Computed values

Al2Cd2InO8Sc (Pm, No. 6); PBE; computed band gap: 1.57 eV
Mg2O3Zn (P3m1, No. 156), P3m1 ordering, 33% unlike pairs; LDA; formation energy: -2.57 eV/atom
Fe3Mn6GeSi2 (P-3m1); MACE-MPA-0 (machine-learned potential); volume: 11.5 Å³/atom
AuF6SnTl (P3m1, No. 156); PBEsol; volume: 15.5 Å³/atom
B2FeMo (Pmc21, No. 26); PBE; density of states within about 0.2 eV of the Fermi level: 0.574 states/eV per atom; spin polarisation near the Fermi level: -38.42 %; largest spin moment on one atom: 1.594 μB
Co3NiRuSi10 (Cm, No. 8), at a pressure of 12 GPa; PBEsol; volume: 12.3 Å³/atom
C2SiSn (P-4m2, No. 115), same cell size and shape as TiSiC2; PBEsol (remark: without LO-TO splitting); highest zone-center phonon: 804 cm-1
Ga2NP (P3m1, No. 156), ε_biax = -1% in the (0001) plane; PET-OMAD-S (machine-learned potential); energy relative to the unstrained cell: 2.171 meV/atom; mean in-plane stress, positive in tension: -2.180 GPa